Q: What does ωB97X-D3(BJ) give for the gas-phase reaction HfCp2Cl2 + cyclo[OSiH2OSiH2OSiH2] → Hf(OSiH2OSiH2OSiH2(cyclo[CHCHCHCHCH]))CpCl2 (second reactant: a molecular model of a siloxane ring of three Si; surface modeled: silica)?
A: The Hf-C distance (broken bond, in the product) is 4.06 Å, the Hf-C Mayer bond order (broken bond, in the product) is 0.00, the Hf-O distance (new bond in the product) is 1.94 Å, the Hf-O Mayer bond order (new bond in the product) is 1.00, the Si-C distance (new bond in the product) is 1.89 Å and the Si-C Mayer bond order (new bond in the product) is 0.91.

Q: What does DFT-r2SCAN give for 4H-SiC (space group P6₃mc) with 1.56% of the Si atoms replaced by Tl (7.6×10²⁰ cm⁻³) (ordered neutral h-site dopants, 4 C neighbors, undoped-host lattice (r2SCAN), site sym. 3m, w/o SOC) (remark: not checked against measurements; another form is close in energy, and other methods may prefer it; its carriers are neither clearly free nor bound)?
A: The shift on doping of the lowest level into which the conduction band edge splits (minority spin) is 0.011 eV, the spectral weight of the lowest level into which the conduction band edge splits (minority spin) is 28 %, the shift on doping of the second-lowest level into which the conduction band edge splits (minority spin) is 0.064 eV and the spectral weight of the second-lowest level into which the conduction band edge splits (minority spin) is 58 %.

Q: What does DFT-PBEsol give for perovskite BaTiO3 with 1 Mg for Ti and 2 La for Ba in 8 formula units (lowest arrangement found, stress-free, space group Cm, pseudocubic axes a ≤ b ≤ c) (remark: not checked against measurements)?
A: The lattice constant a is 3.945 Å, the lattice constant b is 3.982 Å, the lattice constant c is 3.982 Å, the volume per formula unit is 62.56 Å³, the mean bond angle at the anions that join octahedra is 173.0 degrees and the largest deviation of a cell angle from 90° is 0.3 degrees.

Task: estimate the rev-vdW-DF2 result for splitting of chemisorbed CHC into adsorbed C2 and a hydrogen adatom on Al-terminated Ni₂Al₃(10-11).
Answer: C-H distance in the transition state (breaking bond) 1.71 Å, magnitude of the transition state's imaginary frequency (rigid slab) 767 cm-1, net Bader charge on the adsorbate in the transition state -2.53 e and zero-point correction to the forward barrier -0.12 eV

Task: estimate the DFT-r2SCAN result for an O vacancy holding one H (charge -1; with two electrons trapped on metals) in amorphous oxide with a metal composition of In:Ga:Zn = 1:3:2 (remark: not checked against measurements; a learned potential made the glass; without the cell's charged background, about 0.2 eV higher per unit of positive charge; with the core hole its sign may differ; some sites may ionize in a larger cell; some sites aren't minima in HSE06; some sites include a lasting rearrangement of the glass; most sites are probably less stable than at charge +1).
Answer: initial-state O 1s binding-energy shift (averaged over the O within 4 Å of the defect, relative to the same atoms without it, mean over 26 sites) -0.11 eV, initial-state O 1s binding-energy shift (averaged over the O within 4 Å of the defect, relative to the same atoms without it, lowest of 26 sites) -0.38 eV and initial-state O 1s binding-energy shift (averaged over the O within 4 Å of the defect, relative to the same atoms without it, highest of 26 sites) 0.09 eV

Q: What does PBEsol ΔSCF on r2SCAN+rVV10 geometries give for an O atom (in C3H9O4Si; bonded to 2 O) of the adsorbed product of the step O-SiMe2(OMe)* + O3 → O-SiMe(OMe)(OOOMe)* (earlier: SiMe2(OMe)2 binds at O-H and loses OMe as MeOH) on low-cristobalite SiO₂ (101) facet terminated by single silanols at 4.9/nm² (at a coverage of 0.61/nm²) (remark: not checked against measurements; the product may have lower forms; less sure, as electrons probably drifted into a level that the hole pulls down)?
A: The core-level O 1s binding-energy shift (relative to O bonded to 2 O in gaseous O3) is -6.37 eV.

Q: What does B3LYP-D4/C-PCM with no outer waters give for [Ca(C₃H₂O₄)(OH)(H₂O)₅]⁻ dissolved in water (capped trigonal prismatic, singlet, ligand bound by 1 carboxyl O; ligand, in any protonation state: malonate)?
A: The highest harmonic wavenumber is 3828 cm-1.

Q: What does r2SCAN+rVV10 give for the reaction O-MoF5* + H2O → O-MoF4(OH)* + HF (co-reactant's ligand exchange; following O-H* + MoF6 → O-MoF5* + HF; the grafted Mo is bonded to one O and one OH of the surface) on amorphous InGaZnO4 with 6.9 OH per nm² (1.16 nm² cell) (remark: one patch of a glass that a learned potential made)?
A: The length of the new Mo-O bond in the product is 2.22 Å and the length of the new H-O bond in the product is 0.96 Å.

Task: estimate the RPBE//rev-vdW-DF2 result for the elementary step Ir(hfac)* → Ir* + hfac* on the Ir(100) surface (hfac: hexafluoroacetylacetonate) (remark: this method puts whole depositions too far uphill).
Answer: reaction energy (each species adsorbed separately) -0.31 eV

Task: estimate the r2SCAN+rVV10 with HSE06 band edges result for a Bi dopant on a Sb site in Al₂SbAs in No. 115 (ordered alloy, chemical potentials referenced to the elemental phases) (remark: not checked against measurements).
Answer: formation energy with Fermi level in mid gap 0.65 eV and most stable charge with Fermi level in mid gap 0.00 e

Q: What does r2SCAN-D4/SMD//B3LYP-D4 give for H₂PO₄⁻ attack on Si(OH)F₂-OH in aqueous solution with Si–O bond cleavage (explicit solvation by 3 further H2O, 1 mol dm⁻³ etchant, by an associative mechanism) (remark: this method missed its lab check; the change with temperature is unreliable)?
A: The log10 of the Eyring rate per bond in s⁻¹ (80 °C, 1 mol/L of etchant) is 6.4 and the log10 of the Eyring rate per bond in s⁻¹ (160 °C, 1 mol/L of etchant) is 7.0.

Task: estimate the ωB97M-V//r2SCAN+rVV10 result for the reaction H2O(g) + H* → OH* + H2(g) (exchange with a surface group; the molecule's H atom bonds to the surface group's H atom, and the rest of the molecule stays on the surface) at a surface Al atom on H-covered AlN(0001) surface (three-quarters of the surface atoms H-terminated, A = 1.00 nm² per cell) (remark: not checked against measurements).
Answer: adsorption energy before reaction (negative if bound) -2.16 eV, reaction energy (from the separated reactants to the separated products) -1.70 eV, reaction energy (from the separated reactants to the adsorbed products, before desorption) -1.69 eV and desorption energy of the gaseous product -0.02 eV

Q: What does BEEF-vdW on rescaled rev-vdW-DF2 geometries give for Sc in place of one Ta atom 3.3 Å below the N-terminated ε-TaN(10-11) surface (remark: the same calculation in rev-vdW-DF2 missed its lab check on pure metals)?
A: The substitution energy (Sc taken from solid Sc, Ta returned to solid Ta) is -0.47 eV.

Q: What does r2SCAN+rVV10 give for magnesium atom replacing sulfur in a free-standing 2H-WS₂ monolayer?
A: The most stable charge with Fermi level in mid gap is 0.00 e.

Q: What does DFT-r2SCAN give for an O atom (bonded to 1 In and 2 Ga; 2.50 Å from the defect) at an O vacancy (charge +2; the missing O was bonded to 1 In and 3 Ga; nearest metals Ga at 1.8 Å, Ga at 2.3 Å, In at 2.8 Å, Ga at 3.2 Å and Ga at 3.5 Å) in a-InGaO (In:Ga = 1:2) (remark: such values missed their lab check; a learned potential made the glass)?
A: The quadrupole coupling C_Q of ¹⁷O is 4.21 MHz and the field-gradient asymmetry η is 0.46.

Q: What does HSE06 on r2SCAN geometries give for an In atom (with a share of the trapped electrons; neighbours O at 2.15, 2.24 and 2.32 Å; nearest metal Ga at 2.67 Å; 4.01 Å from the defect) at interstitial H (charge -1; as a hydroxyl; nearest metals Ga at 2.4 Å, In at 2.7 Å, Ga at 2.8 Å, Ga at 3.0 Å and Ga at 3.0 Å) in amorphous oxide with a metal composition of In:Ga:Zn = 3:2:1 (remark: such values missed their lab check, which had only other elements; a learned potential made the glass; metals trap two of the electrons, and in HSE06 such forms are almost never as stable as charge +1)?
A: The quadrupole coupling C_Q of ¹¹⁵In is -448 MHz and the field-gradient asymmetry η is 0.46.

Task: estimate the DFT-r2SCAN result for a Zn atom (bonded to 4 O; 3.53 Å from the defect) at an O vacancy (charge +2; the missing O was bonded to 1 Ga and 3 Zn; nearest metals Ga at 2.1 Å, Zn at 2.4 Å, Zn at 2.4 Å, Zn at 2.6 Å and Zn at 3.3 Å) in a-GaZnO (Ga:Zn = 1:2) (remark: such values missed their lab check; a learned potential made the glass; includes a lasting rearrangement of the glass).
Answer: quadrupole coupling C_Q of ⁶⁷Zn 25.1 MHz and field-gradient asymmetry η 0.68

Q: What does DFT-PBEsol give for the band of the N-C stretch of CH2 bonded to C and N (the 4th highest in wavenumber of 4 such; one mode per cell) at the reacting site after the step Hf(NEtMe)4 → Hf(NEtMe)3* + NEtMe* on bare β-Si3N4(0001) (1.5 nm² cell) (remark: not checked against measurements; the product may have lower forms; rough, from few k-points)?
A: The infrared intensity (per cell, summed over both in-plane directions) is 10 km/mol.

Q: What does rev-vdW-DF2 give for Ta_5 cluster on monolayer MoSe₂ (prior to any reaction with the substrate) (remark: the same calculation in r2SCAN+rVV10 missed its lab check; a larger cell may hold a lower, longer shape; rests on an intact structure that is metastable against reacting with the surface; the flat form isn't level)?
A: The energy of the heaped or upright form less the flat-lying form is -1.93 eV.

Task: estimate the DFT-HSE06 result for Be on Zr's site in monoclinic ZrO2 in P21/c (net spin 0 μB at charge 0 and 1 μB at charge -1, in a metastable form at charge -1) (remark: it has rearranged away from the named sites; the same atoms are lower as another defect; one charge is never the lowest (negative U); one vibration describes it poorly; the host also self-traps holes; from an extrapolated curve; such barriers missed their lab check, and real ones can be far lower).
Answer: Marcus capture barrier (hole capture at charge -1) 0.15 eV

Q: What does DLPNO-CCSD(T)/CBS//B3LYP-D4 plus ωB97M-V/SMD solvation give for the aqueous reaction HCl + Hf(OH)(OSiH3)3 → SiH3(OH) + HfCl(OH)(OSiH3)2 (undissociated molecules at 1 mol/L in pure water, no explicit solvent) (remark: checked against only a few measurements)?
A: The Gibbs energy of reaction at 25 °C is -17.1 kJ/mol.

Task: estimate the CCSD(T)//ωB97X-D3(BJ) result for the gas-phase ion-pair dissociation e⁻ + HfF₄(AsH₃) → HfF₃(AsH₃)⁺ + F⁻ + e⁻ (remark: not checked against measurements).
Answer: thermochemical threshold energy at 0 K 9.76 eV

Q: What does ωB97M-V/SMD//B3LYP-D4 give for TS2 for cleavage of the Si–O bond of the SiO₂ model cluster Si(OH)F₂-OSiH₃ by HF in water (no further explicit waters, etchant at 1 mol/L, associative path; at this point: H transfer)?
A: The Si-O Wiberg bond order (bond to the leaving group) is 0.46, the intrinsic atomic orbital charge on the central Si is 2.07 e and the intrinsic atomic orbital charge on the leaving O is -0.95 e.

Task: estimate the ωB97M-V//ωB97X-D3(BJ) result for the gas-phase protolysis PtF6 + HN(CH3)2 → Pt(N(CH3)2)F5 + HF (remark: this method missed its lab check on transition metals' reaction enthalpies; spin-contaminated; a species has a lower, rearranged form; strong spin-orbit coupling is left out).
Answer: reaction enthalpy at 298 K -329.4 kJ/mol, Gibbs energy of reaction at 100 °C and 1 bar -320.7 kJ/mol, Gibbs energy of reaction at 200 °C and 1 bar -318.6 kJ/mol, Gibbs energy of reaction at 300 °C and 1 bar -316.9 kJ/mol and Gibbs energy of reaction at 400 °C and 1 bar -315.4 kJ/mol